When La2ScTe2S2 in I4/mmm is calculated with r2SCAN+rVV10, the plasma frequency is 2.51 eV, the rms Fermi velocity is 3.46 ×10⁵ m/s, the resistivity times mean free path is 27.6 ×10⁻¹⁶ Ω m², the lowest plasma frequency is 2.23 eV, the highest plasma frequency is 2.64 eV and the resistivity times mean free path along best axis is 25.7 ×10⁻¹⁶ Ω m².
When Ca2AuN in #63 is calculated with r2SCAN, the wavelength (dip in reflectance) is 390 nm and the reflectance (dip in reflectance) is 32 %.
When Sc6MgCu5 in #65 is calculated with r2SCAN, the interband ε2 (0.5 eV) is 87, the interband ε2 (0.75 eV) is 35, the interband ε2 (1 eV) is 17, the interband ε2 (1.25 eV) is 12, the interband ε2 (1.5 eV) is 9.5 and the interband ε2 (2 eV) is 9.0.
We ran r2SCAN on Ca2ZrIr4Ga3 in P-4m2 and found that its calculated band gap with spin-orbit coupling is 0.00 eV.